Computed values

| crystal | symmetry | system | method | result |
|---|---|---|---|---|
| Fe2CoPd2 | I4mm | - | EAM (force field) | volume 12.7 Å³ per atom |
| SnPbS$_{4}$ | P3m1, No. 156 | - | PBE+D3(BJ) | formation energy -0.33 eV per atom |
| Ga$_{2}$BAsSb$_{2}$ | P3m1, No. 156 | - | PET-MAD-S 1.6 (machine-learned potential) | bulk modulus 66 GPa |
| BaPbS$_{2}$ | R$\bar{3}$m, No. 166 | -1% uniaxial strain parallel to [11$\bar{2}$0] | GGA-PBE | calculated band gap 1.77 eV |
| ordered Si$_{0.5}$Sn$_{0.5}$ | P$\bar{6}$m2, No. 187 | - | r²SCAN | elastic Debye temperature 334.5 K |
| ordered Cd$_{0.25}$Mg$_{0.75}$S$_{0.5}$Se$_{0.5}$ | P3m1, No. 156 | - | GGA-PBE | density 3.301 g/cm³; mean distance to the nearest neighbour 2.516 Å; lattice constant a 4.175 Å; lattice constant c 13.58 Å; mean distance from the Mg site to its 4 nearest neighbours 2.542 Å |
| KLaSn$_{2}$O$_{6}$ | P4/mmm, No. 123 | - | SevenNet-l3i5 (machine-learned potential) | shear modulus (Hill average) 81.37 GPa; Young's modulus (Hill average) 206.0 GPa; Poisson's ratio (Hill average) 0.266; longitudinal speed of sound in a polycrystal 6.447 km/s; transverse speed of sound in a polycrystal 3.641 km/s; elastic Debye temperature 502.2 K |
| Ni$_{4}$Au$_{2}$Si$_{7}$ | C2/m, No. 12 | - | GGA-PBE | largest spin moment on one atom 0.000 μB |